Computed values

M06-SX predicts that In7P2As4Sb [P1] has a calculated energy gap between occupied and unoccupied states of 0.000 eV.